Task: estimate the DFT (PBE) result for TaRe2 [I4/mmm].
Answer: elastic stiffness constant C13 215.6 GPa, elastic stiffness constant C33 488.5 GPa, elastic stiffness constant C44 150.5 GPa, Poisson's ratio (Hill) 0.298, longitudinal sound speed in the polycrystalline material 5.085 km s⁻¹ and aggregate shear-wave velocity V_S 2.729 km s⁻¹

Task: estimate the DFT (PBEsol) result for HgMg2S2Se [P3m1].
Answer: elastic stiffness constant C13 38.03 GPa, elastic stiffness constant C33 84.95 GPa and elastic stiffness constant C44 13.58 GPa

Task: estimate the DFT (PBEsol) result for HfSiC2 [P3m1].
Answer: elastic stiffness constant C13 107.0 GPa, elastic stiffness constant C33 344.8 GPa, elastic stiffness constant C44 5.83 GPa and Poisson's ratio (Hill) 0.397

Q: What does DFT (PBE) give for TiAl [P4/mmm] (on the lattice of MnAl)?
A: The elastic stiffness constant C13 is 211.3 GPa, the elastic stiffness constant C33 is 267.2 GPa and the elastic stiffness constant C44 is 195.6 GPa.

Task: estimate the DFT (PBE) result for HfGeN2 [P4/mmm].
Answer: elastic stiffness constant C13 106.9 GPa, elastic stiffness constant C33 355.8 GPa, elastic stiffness constant C44 54.35 GPa, Poisson's ratio (Hill) 0.311, longitudinal sound speed in the polycrystalline material 5.554 km s⁻¹ and aggregate shear-wave velocity V_S 2.907 km s⁻¹

Task: estimate the DFT (PBEsol) result for HfNbCN [P4/mmm].
Answer: elastic stiffness constant C13 123.3 GPa, elastic stiffness constant C33 615.4 GPa and elastic stiffness constant C44 147.8 GPa

Task: estimate the DFT (PBEsol) result for KTlBr2 [P-3m1].
Answer: elastic stiffness constant C13 14.50 GPa, elastic stiffness constant C33 31.41 GPa, elastic stiffness constant C44 12.29 GPa, Poisson's ratio (Hill) 0.328, longitudinal sound speed in the polycrystalline material 2.399 km s⁻¹ and aggregate shear-wave velocity V_S 1.214 km s⁻¹

Task: estimate the DFT-LDA result for Sc2GaAlO6 [P-6m2].
Answer: elastic stiffness constant C13 156.0 GPa, elastic stiffness constant C33 315.9 GPa, elastic stiffness constant C44 123.3 GPa, Poisson's ratio (Hill) 0.301, longitudinal sound speed in the polycrystalline material 8.790 km s⁻¹ and aggregate shear-wave velocity V_S 4.692 km s⁻¹

Task: estimate the DFT (PBE) result for tungsten mononitride [P-6m2] (lattice parameters set to TaN values).
Answer: elastic stiffness constant C13 197.3 GPa, elastic stiffness constant C33 592.9 GPa and elastic stiffness constant C44 74.59 GPa

Task: estimate the DFT (PBEsol) result for LiInS2 [P3m1].
Answer: elastic stiffness constant C13 20.93 GPa, elastic stiffness constant C33 50.32 GPa, elastic stiffness constant C44 10.07 GPa, Poisson's ratio (Hill) 0.332, longitudinal sound speed in the polycrystalline material 4.048 km s⁻¹ and aggregate shear-wave velocity V_S 2.029 km s⁻¹

Q: What does DFT (PBEsol) give for LaSc2BiO6 [R3]?
A: The elastic stiffness constant C13 is 70.53 GPa, the elastic stiffness constant C33 is 149.4 GPa and the elastic stiffness constant C44 is 64.61 GPa.

Q: What does DFT (PBE) give for NaLiHg [P-6m2]?
A: The elastic stiffness constant C13 is 11.56 GPa, the elastic stiffness constant C33 is 26.10 GPa, the elastic stiffness constant C44 is 5.57 GPa, the Poisson's ratio (Hill) is 0.316, the longitudinal sound speed in the polycrystalline material is 2.338 km s⁻¹ and the aggregate shear-wave velocity V_S is 1.212 km s⁻¹.